compound	space group	theory	remark	result
PbS(100) (Fm3̄m)/MgO(100) (Fm3̄m), lattice match 2	-	r²SCAN+rVV10	-	W_sep 0.465 J/m^2; shortest nearest-neighbour distance across the interface 2.75 Å; interface dipole 0.330 eV
Ag(111) (Fm3̄m)/PtCoO₂(0001) (R3̄m)	-	r²SCAN+rVV10	-	W_sep 4.04 J/m^2; shortest nearest-neighbour distance across the interface 2.82 Å; work function of Ag minus that of PtCoO₂ -0.676 eV
Be₂Fe₆H	Fm3̄m, #225	r2SCAN	-	maximum on-site magnetic moment 2.35 μB; volume magnetization μ0M 1.93 T; absolute value of the spin polarization at EF 56 %; E(lowest non-FM order) − E(FM) 157 meV per magnetic atom
Ce(111) on K-ended KMgF3(001) (cubic perovskite structure)	-	r²SCAN+rVV10	this method failed a lab check: a work of adhesion's change between two substrates	W_sep 0.450 J/m^2; Wad (capped at 2γ_metal) 0.453 J/m^2; Young–Dupré contact angle 133 °
La(0001) (P6₃/mmc)/CuAl₂(211) (I4/mcm)	-	r²SCAN+rVV10	-	W_sep 2.49 J/m^2; shortest nearest-neighbour distance across the interface 2.87 Å; work function of La minus that of CuAl₂ -0.874 eV
β-tridymite silica	P6₃/mmc, #194	r2SCAN	-	epitaxial strain on 4H-SiC(0001) at the optimal symmetry-conserving lattice match 1.8 %; area of the smallest cell lattice-matched to 4H-SiC(0001) to within 2% 25 Å²; misfit strain for the best simple symmetry-preserving match to 4H-SiC(0001) 1.8 %; misfit strain for the best simple match to 4H-SiC(0001) 1.8 %
AlPO₄(0001) (P3₁21)/Al₂O₃(0001) (R3̄c)	-	r²SCAN+rVV10	-	W_sep 3.05 J/m^2; shortest nearest-neighbour distance across the interface 1.72 Å; interface dipole 2.19 eV
ZnMnO2	Pna21	r2SCAN	-	volume per atom 12.4 Å3/atom
MgBe₂N₂(101̄1) (P3̄m1)/GaAs(100) (F4̄3m) heterojunction	-	r²SCAN+rVV10 with HSE06 band edges	-	VBO (MgBe₂N₂ relative to GaAs) -1.18 eV; CBO (MgBe₂N₂ relative to GaAs) 2.94 eV
P3121 Te(10-10) on R3m InSe(0001)	-	r²SCAN+rVV10	-	W_sep 0.244 J/m^2; shortest nearest-neighbour distance across the interface 3.52 Å; interface dipole -0.0989 eV
thortveitite-type In2Ge2O7	C2/m	r2SCAN	-	total magnetic moment per atom 0.00 μ_B/atom
BAs(001) covered by La	-	r²SCAN with HSE06 band edges	this method failed a lab check: a barrier's change between two contacts on one III–V crystal; this method failed a lab check: a barrier's change between two nitrides or other such compounds on Si or Ge	Schottky barrier to the conduction band 1.17 eV; Schottky barrier to the valence band 0.592 eV